Simulation summary

| compound | case | theory | remark | IR intensity per cell from the dynamic dipole normal to the surface [km/mol] |
|---|---|---|---|---|
| amorphous SiO2 surface carrying 4.1 × 10¹⁴ OH/cm² | band of the Si-O stretch of O bonded to Mo and Si (mixed with the symmetric Mo-O stretch of O bonded to Mo and Si; one mode per cell) at the reacting site after the step O-H* + O-MoCl4* → (O)2MoCl3* + HCl (earlier: MoCl5 binds at O-H and loses Cl as HCl), 1.5 nm² supercell | rev-vdW-DF2 | not checked against measurements; one small patch, and a learned potential made the glass; the product may have lower forms | 470 |
| otherwise H-terminated Si(001)-2×1 | band of the antisymmetric deformation of GeH3 bonded to Ge (4 modes per cell) at the reacting site after the step Ge2H6(g) → GeH3* + GeH3* (at the two atoms of one dimer (bare Ge and bare Ge)), 2.4 nm² supercell | r2SCAN+rVV10 | not checked against measurements; this method's intensities are noisy on Si and Ge, and weak ones by twofold or more; the product may have lower forms | 4.8 |